DFT results

crystal	space group	case	method	nearest-neighbor H-Sn distance (charge state +1) [Å]	H dopant offset from the lattice site at q = +1 [Å]
O4SnZn2	P4122, tetragonal	H replacing O, 8d site, nearest neighbors 3 Zn + 1 Sn, mean bond length 2.04 Å	HSE06	1.96	0.23